Computed values

Within DFT-r2SCAN, N in an interstitial position (N_i) in rhombohedral perovskite LaAlO3 (remark: the guest may have taken a host atom's site) is found to have a distance from the N atom to its nearest neighbour, Al (charge -3) of 1.89 Å.